Computed values

[HSE06] α-quartz SiO2 (P3_221), arsenic replacing silicon adjacent to a vacancy on the oxygen sublattice (As_Si–V_O), charge 0, spin 1/2, about C1 symmetry, nucleus: O with 2 Si at 1.62 Å, 1.62 Å from the atom with the most spin, the lower in isotropic coupling's size of 2 such: isotropic part of the ¹⁷O hyperfine tensor = -51.1 MHz, ¹⁷O dipolar hyperfine coupling T (A∥ = a_iso + 2T) = -9.16 MHz, oxygen-17 quadrupole coupling constant (QCC) = -5.23 MHz, η_EFG = 0.33, site spin magnetisation (Voronoi-cell integration) = 0.057 electrons, s-projected spin magnetization within the atom's PAW sphere = 0.006 electrons